LAK ΔSCF on r2SCAN geometries gives a Zn atom (neighbours O at 1.93, 1.95, 2.11 and 2.16 Å; nearest metal Ga at 2.98 Å; 3.5 Å from the defect) at an O vacancy (charge +2; the missing O was bonded to 1 In and 2 Ga; nearest metals Ga at 2.0 Å, In at 2.1 Å, In at 2.8 Å, Ga at 3.0 Å and Ga at 3.1 Å) in amorphous InGaZnO4 (cooled at 270 K/ps) (remark: not checked against measurements; a learned potential made the glass; without the cell's charged background, about 0.2 eV higher per unit of positive charge) a core-level Zn 2p binding-energy shift (relative to its element's mean in the defect-free film) of 1.01 eV.

rev-vdW-DF2 gives the band of the antisymmetric C-H stretch of CH3 bonded to N (the higher in wavenumber of 2 such; 3 modes per cell) at the reacting site after the step Ge-H* + Hf(NMe2)4 → Ge-Hf(NMe2)3* + HNMe2 on Ge(111), with one H on each top Ge atom (1.2 nm² cell) (remark: not checked against measurements; the product may have lower forms) an infrared intensity (per cell, field normal to the surface) of 1.1 km/mol.

HISS predicts that an O vacancy near the interface of SiO2 on the polar faces of 4H-SiC (model 3) (0.7 Å into the amorphous SiO2 from interface 1, the Si face, (0001), of 4H-SiC against SiO2, total charge 0, reaction: among the atoms of Si-Si + H2, a step that breaks H-H and forms Si-H and Si-H) (remark: one path at one site in one model; a more direct path may be much lower; not checked against measurements) has a forward barrier of 1.27 eV and a reverse barrier of 3.62 eV.

r²SCAN gives a Ga atom (bonded to 5 O at 1.86 to 2.09 Å) in amorphous InGaO_x (In/Ga = 2/1) (defect-free, melt-quenched sample 6) (remark: such values missed their lab check; a learned potential made the glass; the sign means little, as η is near 1) a quadrupole coupling C_Q of ⁷¹Ga of -10.5 MHz and a field-gradient asymmetry η of 0.92.

ωB97X-D3(BJ) gives the product complex of the gas-phase silylation NbBr5 + Si2Cl6 → Nb(SiCl3)Br4 + SiBrCl3 (singlet) a Nb-Br distance (bond that the reaction breaks) of 4.02 Å, a Nb-Br Mayer bond order (bond that the reaction breaks) of 0.05, a Si-Si distance (bond that the reaction breaks) of 4.88 Å, a Si-Si Mayer bond order (bond that the reaction breaks) of 0.00, a Nb-Si distance (bond that the reaction forms) of 2.56 Å and a Nb-Si Mayer bond order (bond that the reaction forms) of 0.91.

HSE06 ΔSCF on r2SCAN+rVV10 geometries gives a Zn atom (in HOZn; bonded to O, and to 2 O of the surface) of the adsorbed product of the step O-ZnEt* + H2O → O-Zn(OH)* + C2H6 (earlier: ZnEt2 binds at O-H and loses Et as C2H6) on hydroxyl-terminated bixbyite In2O3(111) with 3.4 bridging OH groups per square nanometer (adsorbed at an areal density of 0.56/nm²) (remark: not checked against measurements; the product may have lower forms) a core-level Zn 2p3/2 binding-energy shift (relative to Zn bonded to 2 C in gaseous ZnEt2) of -1.57 eV.

r2SCAN+rVV10 on rescaled rev-vdW-DF2 geometries predicts that an interstitial O atom beneath the W(110) surface (weakest-bound O at 10.5 atoms/nm² (6/cell), most stable site at 2.15–4.3 Å depth, others still adsorbed) (remark: the same calculation in rev-vdW-DF2 missed its lab check on pure metals) has an energy relative to O on the surface of 4.84 eV.

PBEsol on HSE06 geometries gives an Au_Al center in aluminum nitride (charge -1, spin 1/2, about C3v symmetry, nucleus: Au with 4 N at 2.15 to 2.20 Å, part of the defect and with the most spin) a net spin on the atom (in its Voronoi cell) of 0.354 electrons.